Q: What does optB88-vdW//rev-vdW-DF2 give for EtCp* → cyclo[C(CHCH3)CHCHCHCH]* + H* on Ir(111) (remark: the same calculation in rev-vdW-DF2 missed its lab check)?
A: The activation barrier from the adsorbed reactant is 0.51 eV.

Q: What does RPBE//rev-vdW-DF2 give for cyclo[C(CCH3)CHCHCHCH]* → cyclo[C(CCH3)CCHCHCH]* + H* on Al/Ni-terminated NiAl(110)?
A: The activation barrier from the adsorbed reactant is 0.57 eV.

Task: estimate the RPBE//rev-vdW-DF2 result for Cl loss from Ta(NH)Cl2* to give Ta(NH)Cl* and Cl* on the N-terminated (10-11) facet of epsilon-TaN (remark: the barrier may be far too high, as the path may not begin at the reactant's lowest pose).
Answer: activation barrier from the adsorbed reactant 0.71 eV

Q: What does RPBE//rev-vdW-DF2 give for the reaction Rh(CH2CHCH2)2(CH2CHCH)* → Rh(CH2CHCH2)2* + CH2CHCH* on Rh(111) (remark: the saddle has no imaginary mode on a rigid slab)?
A: The activation barrier from the adsorbed reactant is 0.14 eV.

Task: estimate the optB88-vdW//rev-vdW-DF2 result for scission of surface-bound SiCl3CH3 into surface-bound CH3 and SiCl3 on Mo(110) (remark: the same calculation in rev-vdW-DF2 missed its lab check; the path may rise further; only an estimate, as no saddle converged; further bonds break past the saddle).
Answer: activation barrier from the adsorbed reactant 0.15 eV and energy of the transition state relative to the gas-phase reactant -0.61 eV

Task: estimate the RPBE//rev-vdW-DF2 result for the conversion of adsorbed Cp to adsorbed CHCHCHCHCH on Co(0001).
Answer: activation barrier from the adsorbed reactant 0.93 eV

Q: What does rev-vdW-DF2 give for N(CH3)2* + SiBr3* formation from SiBr3N(CH3)2* on the (210) plane of TiSi with a terminating Si layer (unit cell edges b < c < a) (remark: this method missed its lab check)?
A: The activation barrier from the adsorbed reactant is 1.06 eV and the energy of the transition state relative to the gas-phase reactant is 0.03 eV.

Task: estimate the RPBE//rev-vdW-DF2 result for the reaction Ni(tmeda)* → Ni(CH3N(CH2)CH2CH2N(CH3)CH3)* + H* on Ni/Si-terminated NiSi(111) (tmeda: tetramethylethylenediamine).
Answer: activation barrier from the adsorbed reactant 1.16 eV